{"compound": "tetragonal ordered In0.6Ga0.4Bi", "space_group": "No. 123", "method": "r2SCAN", "remark": "doubtful", "density of states within about 0.2 eV of the Fermi energy [states/eV per atom]": 0.481}
{"compound": "antiperovskite InNSc3", "space_group": "No. 221", "system": "-1.2% biaxial strain parallel to (111)", "method": "vdW-DF-cx", "density of states within about 0.2 eV of the Fermi energy [states/eV per atom]": 0.467}
{"compound": "monoclinic Al3LaPd4", "space_group": "No. 12", "system": "(0001) in-plane biaxial strain of +2%, no out-of-plane cell relaxation", "method": "TM", "density of states within about 0.2 eV of the Fermi energy [states/eV per atom]": 0.532}
{"compound": "orthorhombic AsGa5Se4", "space_group": "No. 71", "method": "PBEsol", "density of states within about 0.2 eV of the Fermi energy [states/eV per atom]": 0.290}
{"compound": "tetragonal Au4Ti", "space_group": "No. 87", "system": "-2% biaxial strain parallel to (001)", "method": "LDA", "remark": "doubtful: the average over energy may be far from the value at the Fermi level itself, and can even change the other way", "density of states within about 0.2 eV of the Fermi energy [states/eV per atom]": 0.687}
{"compound": "SnGe2S4Te2", "space_group": "Cm", "method": "r2SCAN+rVV10", "density of states within about 0.2 eV of the Fermi energy [states/eV per atom]": 0.181}
{"compound": "hexagonal AsCaCu", "space_group": "No. 187", "method": "HSE06", "density of states within about 0.2 eV of the Fermi energy [states/eV per atom]": 0.123}
{"compound": "Mo3Pt5", "space_group": "P4/mmm", "method": "optB88-vdW", "density of states within about 0.2 eV of the Fermi energy [states/eV per atom]": 0.791}
{"compound": "rhombohedral AgCu3S2", "space_group": "No. 166", "method": "LAK", "density of states within about 0.2 eV of the Fermi energy [states/eV per atom]": 0.056}
{"compound": "VTe3", "space_group": "Cmcm", "method": "LDA", "density of states within about 0.2 eV of the Fermi energy [states/eV per atom]": 0.508}
{"compound": "tetragonal AgHfZr2", "space_group": "No. 123", "method": "OFR2", "density of states within about 0.2 eV of the Fermi energy [states/eV per atom]": 0.805, "⟨vF⟩ [10⁵ m/s]": 2.794}
{"compound": "orthorhombic ordered W0.5Mo0.5IrNi2", "space_group": "No. 38", "method": "optB88-vdW", "density of states within about 0.2 eV of the Fermi energy [states/eV per atom]": 0.836}
{"compound": "Li2CaAsP", "space_group": "I4mm", "system": "on the lattice of Li2BaAsP", "method": "r2SCAN", "density of states within about 0.2 eV of the Fermi energy [states/eV per atom]": 0.068}
{"compound": "rutile ruthenium(IV) oxide", "system": "(110) in-plane biaxial strain of +1%, no out-of-plane cell relaxation", "method": "r2SCAN", "density of states within about 0.2 eV of the Fermi energy [states/eV per atom]": 0.518, "⟨σ∥⟩ (tension positive) [GPa]": 7.176}
{"compound": "tetragonal Ir2Mg2ScTiZn2", "space_group": "No. 115", "system": "fixed Mg2TiVIr2Zn2 cell", "method": "rev-vdW-DF2", "density of states within about 0.2 eV of the Fermi energy [states/eV per atom]": 0.622}
{"compound": "orthorhombic CoCuPtTi", "space_group": "No. 47", "system": "at 6 gigapascals", "method": "OFR2", "density of states within about 0.2 eV of the Fermi energy [states/eV per atom]": 0.243, "⟨vF⟩ [10⁵ m/s]": 3.463}
{"compound": "monoclinic Ag2Al5Cu2Ni", "space_group": "No. 8", "method": "PBEsol", "density of states within about 0.2 eV of the Fermi energy [states/eV per atom]": 0.231}
{"compound": "L12 FePt3", "space_group": "No. 221", "system": "at 2.5 gigapascals", "method": "MVS", "remark": "not the ground state", "density of states within about 0.2 eV of the Fermi energy [states/eV per atom]": 0.591, "⟨vF⟩ [10⁵ m/s]": 4.580, "spin polarization near the Fermi level [%]": -54.78, "maximum site-projected spin moment [μ_B]": 3.505, "experiment": "FePt3 (Cu3Au type, Pm-3m) at ambient pressure: ordered moment = 3.3 μB (for Fe, 0 K, saturation moment)"}
{"compound": "tetragonal GeTaY", "space_group": "No. 129", "method": "r2SCAN+rVV10", "remark": "doubtful: the average over energy may be far from the value at the Fermi level itself, and can even change the other way", "density of states within about 0.2 eV of the Fermi energy [states/eV per atom]": 0.924}
{"compound": "Co3Ge", "space_group": "P63/mmc", "method": "r2SCAN+rVV10", "density of states within about 0.2 eV of the Fermi energy [states/eV per atom]": 0.914, "spin polarization near the Fermi level [%]": -52.98, "maximum site-projected spin moment [μ_B]": 1.512}
{"compound": "MAX-phase CGaTi2", "method": "PBEsol", "density of states within about 0.2 eV of the Fermi energy [states/eV per atom]": 0.334}
{"compound": "cubic Au3MoTe4", "space_group": "No. 215", "method": "PBEsol", "density of states within about 0.2 eV of the Fermi energy [states/eV per atom]": 0.770, "spin polarization near the Fermi level [%]": 39.88, "maximum site-projected spin moment [μ_B]": 0.594}
{"compound": "cubic Al3Cu", "space_group": "No. 221", "method": "SCAN", "density of states within about 0.2 eV of the Fermi energy [states/eV per atom]": 0.367, "⟨vF⟩ [10⁵ m/s]": 12.30}
{"compound": "HfTiNbGa", "space_group": "P4mm", "system": "on the lattice of HfTiNbSn", "method": "r2SCAN+SOC", "density of states within about 0.2 eV of the Fermi energy [states/eV per atom]": 1.083, "⟨vF⟩ [10⁵ m/s]": 3.186}